InB3N4 [P-43m] by PET-OMat-S (machine-learned potential) => mean atomic volume 8 Å³ per atom
W4VNb3Zr4 [P2/m] by r2SCAN => mean atomic volume 19 Å³ per atom